Task: estimate the r2SCAN on r2SCAN+rVV10 geometries result for the reaction P-O + HF → P-F + H-O of one molecule with one P-O bond in PSG with a 1:8 P:Si atomic ratio (modeled as Si32P4O74) (at one 1.57 Å bond picked as typical, with the attacked P bonded to 4 O, and the leaving O to 1 P and 1 Si at an angle of 132° to the bond) (remark: the same calculation in r2SCAN+rVV10 missed its lab check on reaction energies; the glass is a bond-switching model).
Answer: reaction energy ΔE referenced to the isolated molecule and the bare glass, negative if favorable 0.01 eV

Task: estimate the DFT-LDA result for (La, N) co-substituted perovskite SrTiO3 (1 La on Sr sites and 1 N on O sites per 4 formula units) (lowest arrangement found, stress-free, space group P1, pseudocubic axes a ≤ b ≤ c, single domain at 0 K and fixed strain) (remark: the same calculation in r2SCAN+rVV10 missed its lab check; the cell is polar, so this may be a frozen ferroelectric's response; omits the quantum motion that keeps real SrTiO3 non-polar).
Answer: lowest principal static dielectric constant 109, intermediate principal value of the static permittivity tensor 171 and largest principal static dielectric constant 329

Q: What does RPBE//rev-vdW-DF2 give for the reaction cyclo[C(CH2CH3)CH2CHCHCHCH]* → PhEt* + H* on Ru(0001) (PhEt: ethylbenzene)?
A: The activation energy (Ea) relative to the adsorbed reactant state is 0.39 eV.

Task: estimate the scalar-relativistic LDA result for a neutral Al atom interacting with a neutral Ar atom in vacuum (lowest electronic state found, relative to the separate atoms) (remark: not checked against measurements).
Answer: V(r = 2.6 Å) 0.054 eV, V(r = 2.8 Å) -0.045 eV, V(r = 3 Å) -0.083 eV and V(r = 3.25 Å) -0.089 eV

Task: estimate the a collision-limit estimate on CCSD(T)//PBE0-D3(BJ) result for the gas-phase reaction [InCl2I]2 → 2 InCl2I (remark: not checked against measurements).
Answer: log10 of an upper bound on the high-pressure rate constant in s⁻¹ at 200 °C 5.4, log10 of an upper bound on the high-pressure rate constant in s⁻¹ at 300 °C 7.8 and log10 of an upper bound on the high-pressure rate constant in s⁻¹ at 400 °C 9.5

Task: estimate the DFT-LDA result for polar orthorhombic (Pca21) HfO2 with Sr on 3.12% of the cation sites and compensating vacancies on 1.56% of the O sites ((111) film at +1% biaxial strain, one quasi-random Hf31SrO63 cell, uniform polarization reversal with oxygen crossing the cation planes, through Pbcm) (remark: not checked against measurements).
Answer: transition-state energy for polarization switching, relative to the initial polar state 163.9 meV per formula unit, end-point energy difference of the switching path (final minus initial) at fixed dopant arrangement 0.0 meV per formula unit and Ps = ΔP/2 along the c axis 66.7 μC/cm²

Task: estimate the rev-vdW-DF2 result for SiBr2Cl2 adsorbed on the (10-12) facet of TaSi2 with Si as the terminating layer (remark: this method missed its lab check).
Answer: E_ads (negative if bound) -0.48 eV and ΔE_form (ref. HCl(g), SiH4(g), HBr(g), H2(g)) -3.54 eV

Q: What does HSE06-D3(BJ)//r2SCAN+rVV10 give for an inhibitor layer of butylphosphonic acid (bound by BuPO3H2 + OH* → PC4H10O3* + H2O) on a-TiO2 slab with 4.1 surface OH per nm² (1.46 nm² cell) (remark: r2SCAN+rVV10 missed its lab check on layers' densities and losses; one patch of a glass that a learned potential made)?
A: The incremental reaction energy per molecule from 0 to 0.7 molecules per nm² is -1.65 eV, the incremental reaction energy per molecule from 0.7 to 1.4 molecules per nm² is -1.42 eV, the incremental reaction energy per molecule from 1.4 to 2 molecules per nm² is -1.24 eV, the incremental reaction energy per molecule from 2 to 2.7 molecules per nm² is -1.74 eV, the incremental reaction energy per molecule from 2.7 to 3.4 molecules per nm² is -1.06 eV and the incremental reaction energy per molecule from 3.4 to 4.1 molecules per nm² is -0.11 eV.

Task: estimate the r2SCAN + SOC + Boltzmann transport with a constant mean free path result for orthorhombic SrAu2 (space group Imma, no. 74) (r2SCAN structure, axes a < b < c) (remark: the same calculation in r2SCAN missed its lab check).
Answer: Hall carrier concentration nH at 295 K (from the magnitude of the mean RH) 2.03 ×10²² cm⁻³ and carrier Hall mobility normalised to a mean free path of 1 nm at 295 K 1.56 cm²/(V s)

Task: estimate the HSE06 on r2SCAN+rVV10 geometries result for a perovskite cell of 8 BaTiO3 units with 7 of its titanium atoms replaced by tin (one quasi-random cell, stress-free, space group Pm-3m) (remark: not checked against measurements).
Answer: theoretical energy gap 3.32 eV

Task: estimate the ωB97M-V//ωB97X-D3(BJ) result for gaseous BMe2(StBu) (name: (tert-butanethiolato)dimethylborane) (remark: not checked against measurements).
Answer: vertical ionization energy 9.15 eV and IP_ad 8.56 eV

Q: What does RPBE//rev-vdW-DF2 give for H2O* → OH* + H* on the Mo/N-terminated β-Mo2N(001) surface (remark: not checked against measurements)?
A: The surface reaction energy ΔE, each adsorbate in its own cell is -0.47 eV.